Crystal, Space group, System, Functional, Remark, Result
isolated Zr⁰–In⁰ atom pair, -, for the lowest-energy unrestricted determinant found, scalar-relativistic r2SCAN, -, net number of unpaired electrons at 2.2 Å 5; net number of unpaired electrons at 2.4 Å 5; net number of unpaired electrons at 2.6 Å 5
amorphous HfO2 with 6.7 OH per nm², -, "tricarbonyl(trimethylenemethane)ruthenium adsorbed on a full inhibitor layer of (dimethylamino)trimethylsilane (bound by SiMe3(NMe2) + H* → SiC3H9* + C2H7N; 2.5 per nm²), 1.19 nm² cell", transition-state theory on r2SCAN+rVV10, not checked against measurements; one patch of a glass that a learned potential made; with estimated vibrations, "Arrhenius activation energy of molecular desorption at 250 °C 0.61 eV; log10 A (s⁻¹), molecular desorption, 250 °C 17.6; log10[k_des,mol (s⁻¹)] at 150 °C 10.3; log10[k_des,mol (s⁻¹)] at 250 °C 11.7; log10[k_des,mol (s⁻¹)] at 350 °C 12.6"
amorphous-phase InGaZnO4, -, "O atom (bonded to 3 In and 1 Ga; 3.13 Å from the defect) at interstitial H (charge -1; as H on metal; nearest metals Zn at 1.7 Å, Ga at 1.7 Å, Ga at 3.1 Å, In at 3.4 Å and In at 3.4 Å)", DFT (r2SCAN), "not checked against measurements; a learned potential made the glass; usually not the lowest form at this charge; includes a lasting rearrangement of the glass; without the cell's charged background, about 0.2 eV higher per unit of positive charge; with the core hole its sign may differ", initial-state O 1s core-level binding energy shift relative to the O average in the defect-free film 0.20 eV; initial-state oxygen 1s core-electron binding energy minus that of the same atom without the defect -0.09 eV
amorphous SiO2 surface bearing 4.1 OH groups per nm², -, "reaction O-H* + Hf(NMe2)4 → O-Hf(NMe2)3* + HNMe2 (Hf(NMe2)4 = tetrakis(dimethylamido)hafnium) at a full inhibitor layer of acetic acid (bound by AcOH + OH* → C2H3O2* + H2O; 3.4 per nm²), less one molecule per cell,, at a gas pressure of 10 Pa, in a 1.45 nm² simulation cell", transition-state theory on optB88-vdW//r2SCAN+rVV10, "not checked against measurements; from a constrained structure, not a true saddle; one patch of a glass that a learned potential made; the slab has a lower form; with estimated vibrations", log10(k_rev/s⁻¹) at 250 °C -1.0; log10 of the reactive sticking coefficient at 250 °C 0.0
Mo(110) (clean surface), -, "surface Mo atom (bonded to 10 Mo, and to C of the adsorbate; level with the adsorbate-free surface's top heavy atom) beside intact adsorbed Mo(C6H6)2, adsorbate coverage of 0.89 per nm²", PBEsol ΔSCF on r2SCAN+rVV10 geometries, "its lab check passed, but had no case like this; partly dissociated, with a bond stretched by over 18%; at best metastable, as a reacted form is lower", "binding energy of the Mo 3d5/2 photoemission line (zero at the Fermi level, calibrated using one measured line) 227.75 eV; Mo 3d5/2 relative binding energy (substrate line set to zero) -0.14 eV"
amorphous In-Ga oxide (In:Ga = 3:1), -, "O atom (bonded to 2 In and 1 Ga at 1.86 to 2.20 Å), defect-free, quenched sample 1", LAK on r2SCAN geometries, such values missed their lab check; a learned potential made the glass, C_Q(¹⁷O) 4.79 MHz
amorphous In-Ga-Zn oxide (In:Ga:Zn = 5:1:6), -, "In atom (bonded to 6 O at 2.10 to 2.29 Å), defect-free, quenched sample 4", LAK on r2SCAN geometries, "such values missed their lab check, which had only other elements; a learned potential made the glass", QCC C_Q for In-115 135 MHz
formation of the RhBr⁺/Cl⁻ ion pair in electron collisions with free RhClBr molecules, -, -, PBE0-D3(BJ)//ωB97X-D3(BJ), not checked against measurements, reaction threshold energy from thermochemistry at 0 K 8.28 eV
"dissociative electron ionisation of an isolated RhClBr2 molecule giving neutral RhClBr, Br⁺ and 2 outgoing electrons", -, -, r2SCAN-D4//ωB97X-D3(BJ), not checked against measurements; a ground state's spin is unsure, reaction threshold energy from thermochemistry at 0 K 13.77 eV
single Sc adatom on the Si-terminated surface of the CrB-type ScSi(110) slab, -, "bulk-truncated surface, most stable termination", DFT (PBEsol), the same calculation in r2SCAN missed its lab check on pure metals' adatoms; uses lower magnetic states in which it wasn't relaxed; this ideal face wouldn't be stable in equilibrium, migration barrier along [001] 1.05 eV; migration energy perpendicular to [001] 1.44 eV
RhAl, "Pm-3m, No. 221", "substitutional Mn on the Rh sublattice at an anti-phase boundary on (110), shift vector 1/2[1-11], laterally offset from the ideal fault structure", PBEsol on r2SCAN geometries, not checked against measurements; this method finds another magnetic state, "ΔE_seg (site adjacent to the fault plane, nearest position, negative = segregation favored) -0.079 eV"
gaseous InMe2(dmae), -, name: (2-dimethylaminoethoxo)dimethylindium, r2SCAN-D4//ωB97X-D3(BJ), not checked against measurements, IP_vert 7.67 eV; AIE 7.57 eV